Calculated properties

When monoclinic Pb2HgO2Br2 (C2/m) is calculated with r2SCAN+rVV10, the mean Bader basin volume V_Bader of Pb is 23.5 Å³, the mean Bader basin volume V_Bader of Hg is 21.0 Å³, the mean Bader basin volume V_Bader of O is 13.4 Å³ and the mean Bader basin volume V_Bader of Br is 33.1 Å³. When BaGeO2S (Cmcm) is calculated with r2SCAN, the mean Bader basin volume V_Bader of Ba is 26.3 Å³, the mean Bader basin volume V_Bader of Ge is 8.3 Å³, the mean Bader basin volume V_Bader of O is 16.2 Å³ and the mean Bader basin volume V_Bader of S is 34.1 Å³. We ran r2SCAN+U on trigonal MgNiCoF6 (P-31c) and found that its mean Bader basin volume V_Bader of Mg is 4.4 Å³, its mean Bader basin volume V_Bader of Ni is 9.0 Å³, its mean Bader basin volume V_Bader of Co is 9.1 Å³ and its mean Bader basin volume V_Bader of F is 12.7 Å³. When orthorhombic TiFe6Ga6 (Immm) is calculated with r2SCAN, the mean Bader basin volume V_Bader of Ti is 11.5 Å³, the mean Bader basin volume V_Bader of Fe is 12.3 Å³ and the mean Bader basin volume V_Bader of Ga is 15.5 Å³. We ran r2SCAN on GaAlN2 (P3m1) and found that its mean Bader basin volume V_Bader of Ga is 9.0 Å³, its mean Bader basin volume V_Bader of Al is 3.9 Å³ and its mean Bader basin volume V_Bader of N is 15.4 Å³. When tetragonal Ba11In6O3 (I4/mcm) is calculated with r2SCAN, the mean Bader basin volume V_Bader of Ba is 30.6 Å³, the mean Bader basin volume V_Bader of In is 47.2 Å³ and the mean Bader basin volume V_Bader of O is 17.4 Å³. When orthorhombic La2MoN3 (Immm) is calculated with r2SCAN, the mean Bader basin volume V_Bader of La is 19.2 Å³, the mean Bader basin volume V_Bader of Mo is 15.3 Å³ and the mean Bader basin volume V_Bader of N is 13.8 Å³. When triclinic C20H24CuN18O8 (P-1) is calculated with r2SCAN+rVV10, the mean Bader basin volume V_Bader of Cu is 9.4 Å³, the mean Bader basin volume V_Bader of C is 9.4 Å³, the mean Bader basin volume V_Bader of O is 16.2 Å³, the mean Bader basin volume V_Bader of N is 11.4 Å³ and the mean Bader basin volume V_Bader of H is 5.1 Å³. When orthorhombic BaCa4Rh2 (Ima2) is calculated with r2SCAN, the mean Bader basin volume V_Bader of Ba is 37.8 Å³, the mean Bader basin volume V_Bader of Ca is 21.9 Å³ and the mean Bader basin volume V_Bader of Rh is 48.5 Å³. When monoclinic Eu(NH3)2Cl2 (C2/m) is calculated with r2SCAN+rVV10, the mean Bader basin volume V_Bader of Eu is 20.6 Å³, the mean Bader basin volume V_Bader of N is 19.9 Å³, the mean Bader basin volume V_Bader of H is 4.1 Å³ and the mean Bader basin volume V_Bader of Cl is 36.5 Å³. We ran r2SCAN on tetragonal MgHf2Zn3 (P4/mmm) and found that its mean Bader basin volume V_Bader of Mg is 6.3 Å³, its mean Bader basin volume V_Bader of Hf is 16.8 Å³ and its mean Bader basin volume V_Bader of Zn is 21.7 Å³. When tetragonal Mg4InGa15 (P4/mmm) is calculated with r2SCAN, the mean Bader basin volume V_Bader of Mg is 6.3 Å³, the mean Bader basin volume V_Bader of In is 21.2 Å³ and the mean Bader basin volume V_Bader of Ga is 21.3 Å³. When tetragonal Y2RhPt3Ga4 (P-4m2) is calculated with r2SCAN, the mean Bader basin volume V_Bader of Y is 15.6 Å³, the mean Bader basin volume V_Bader of Rh is 19.7 Å³, the mean Bader basin volume V_Bader of Pt is 25.0 Å³ and the mean Bader basin volume V_Bader of Ga is 13.9 Å³. We ran r2SCAN on orthorhombic BaAg3Ga (Imma) and found that its mean Bader basin volume V_Bader of Ba is 29.6 Å³, its mean Bader basin volume V_Bader of Ag is 25.2 Å³ and its mean Bader basin volume V_Bader of Ga is 19.9 Å³. When monoclinic Sc6C2SeS3 (C2/m) is calculated with r2SCAN, the mean Bader basin volume V_Bader of Sc is 10.2 Å³, the mean Bader basin volume V_Bader of C is 19.0 Å³, the mean Bader basin volume V_Bader of Se is 25.6 Å³ and the mean Bader basin volume V_Bader of S is 24.6 Å³. We ran r2SCAN on trigonal RbLiPdF6 (P312) and found that its mean Bader basin volume V_Bader of Rb is 26.6 Å³, its mean Bader basin volume V_Bader of Li is 3.0 Å³, its mean Bader basin volume V_Bader of Pd is 10.4 Å³ and its mean Bader basin volume V_Bader of F is 15.6 Å³. We ran r2SCAN+rVV10 on monoclinic C18H19N (C2) and found that its mean Bader basin volume V_Bader of C is 9.9 Å³, its mean Bader basin volume V_Bader of H is 6.7 Å³ and its mean Bader basin volume V_Bader of N is 15.5 Å³. When monoclinic AgPaSiO5 (C2/c) is calculated with r2SCAN, the mean Bader basin volume V_Bader of Ag is 21.7 Å³, the mean Bader basin volume V_Bader of Pa is 15.7 Å³, the mean Bader basin volume V_Bader of Si is 2.9 Å³ and the mean Bader basin volume V_Bader of O is 16.1 Å³. When tetragonal Sr3BN3 (P4/mmm) is calculated with r2SCAN, the mean Bader basin volume V_Bader of Sr is 18.5 Å³, the mean Bader basin volume V_Bader of B is 3.9 Å³ and the mean Bader basin volume V_Bader of N is 21.1 Å³. We ran r2SCAN on hexagonal HfCoIn (P-62m) and found that its mean Bader basin volume V_Bader of Hf is 15.0 Å³, its mean Bader basin volume V_Bader of Co is 17.3 Å³ and its mean Bader basin volume V_Bader of In is 19.6 Å³. We ran r2SCAN on Ni7Cu (Fm-3m) and found that its mean Bader basin volume V_Bader of Ni is 10.6 Å³ and its mean Bader basin volume V_Bader of Cu is 10.3 Å³. We ran r2SCAN on orthorhombic ScZr2NiCu2Ga3 (Amm2) and found that its mean Bader basin volume V_Bader of Sc is 11.1 Å³, its mean Bader basin volume V_Bader of Zr is 14.8 Å³, its mean Bader basin volume V_Bader of Ni is 15.4 Å³, its mean Bader basin volume V_Bader of Cu is 18.2 Å³ and its mean Bader basin volume V_Bader of Ga is 17.0 Å³. We ran r2SCAN+U+rVV10 on triclinic InV(BF4)F2 (P1) and found that its mean Bader basin volume V_Bader of In is 33.7 Å³, its mean Bader basin volume V_Bader of V is 11.5 Å³, its mean Bader basin volume V_Bader of B is 1.0 Å³ and its mean Bader basin volume V_Bader of F is 15.3 Å³. When rhombohedral CaPtAu2Ga4 (R-3m) is calculated with r2SCAN, the mean Bader basin volume V_Bader of Ca is 13.9 Å³, the mean Bader basin volume V_Bader of Pt is 23.1 Å³, the mean Bader basin volume V_Bader of Au is 28.8 Å³ and the mean Bader basin volume V_Bader of Ga is 15.7 Å³. We ran r2SCAN on tetragonal Pt9ZnSb2 (P4/mmm) and found that its mean Bader basin volume V_Bader of Pt is 16.9 Å³, its mean Bader basin volume V_Bader of Zn is 10.1 Å³ and its mean Bader basin volume V_Bader of Sb is 14.8 Å³. When monoclinic C4H10CuIN2 (C2/m) is calculated with r2SCAN+rVV10, the mean Bader basin volume V_Bader of N is 10.5 Å³, the mean Bader basin volume V_Bader of H is 6.0 Å³, the mean Bader basin volume V_Bader of Cu is 14.2 Å³, the mean Bader basin volume V_Bader of C is 7.5 Å³ and the mean Bader basin volume V_Bader of I is 48.4 Å³. When monoclinic La6RuSe5 (C2/m) is calculated with r2SCAN+rVV10, the mean Bader basin volume V_Bader of La is 23.3 Å³, the mean Bader basin volume V_Bader of Ru is 33.4 Å³ and the mean Bader basin volume V_Bader of Se is 33.3 Å³. When monoclinic Ca2AuP (P21/m) is calculated with r2SCAN, the mean Bader basin volume V_Bader of Ca is 14.0 Å³, the mean Bader basin volume V_Bader of Au is 33.3 Å³ and the mean Bader basin volume V_Bader of P is 33.3 Å³. We ran r2SCAN on monoclinic Mg2ZnO3 (Cc) and found that its mean Bader basin volume V_Bader of Mg is 5.0 Å³, its mean Bader basin volume V_Bader of Zn is 11.0 Å³ and its mean Bader basin volume V_Bader of O is 16.6 Å³. We ran r2SCAN+rVV10 on monoclinic C22H17As (P21) and found that its mean Bader basin volume V_Bader of C is 11.5 Å³, its mean Bader basin volume V_Bader of H is 6.6 Å³ and its mean Bader basin volume V_Bader of As is 20.3 Å³. We ran r2SCAN on rhombohedral Ti3Nb3Sb2 (R32) and found that its mean Bader basin volume V_Bader of Ti is 11.9 Å³, its mean Bader basin volume V_Bader of Nb is 19.0 Å³ and its mean Bader basin volume V_Bader of Sb is 25.7 Å³. We ran r2SCAN on K2Pt(NO2)4Cl2 (P21/c) and found that its mean Bader basin volume V_Bader of K is 20.6 Å³, its mean Bader basin volume V_Bader of Pt is 14.3 Å³, its mean Bader basin volume V_Bader of N is 7.6 Å³, its mean Bader basin volume V_Bader of Cl is 32.2 Å³ and its mean Bader basin volume V_Bader of O is 16.0 Å³.